Calculated properties

revPBE predicts that rock-salt MgS has a theoretical band gap of 2.83 eV.
PBEsol gives MoTiN₂ [Imm2] (-2.4% biaxial strain in the (001) plane) a transverse speed of sound in a polycrystal of 6.010 km/s and an elastic Debye temperature of 943.1 K.
PBEsol gives TiHfCAs [P4/mmm] a lowest optical phonon at the zone centre (negative if imaginary) of -146.4 cm⁻¹.
PET-OMAD-S (machine-learned potential) predicts that SrAu2Si2 [I4/mmm] (remark: without LO-TO splitting) has a top optical phonon of 387 cm-1.